one Xe atom on free-standing pristine hexagonal bilayer SiO2 by HSE06-D3(BJ) on r2SCAN+rVV10 geometries (remark: r2SCAN+rVV10 missed its lab check on the few such cases measured; partly strain, at r2SCAN+rVV10's lattice constant) → transition-state energy ETS for crossing the membrane, relative to the free gas 3.05 eV, penetration barrier relative to the physisorption minimum 3.26 eV, overall permeation barrier measured from the well inside the opening 2.13 eV